BaSr2O3 (100) surface in Immm, 5.5 Å film / HISS / calculated Eg (direct): 2.488 eV
GaB2P3 in Imm2 / HISS / calculated Eg (direct): 1.847 eV
WMoO6 in Pm, isolated sheet, 1 layer / GW (G0W0 from r²SCAN) / calculated Eg (direct): 4.265 eV
IrSbTe (001) surface in P213, 12.8 Å film / N12-SX / calculated Eg (direct): 0.858 eV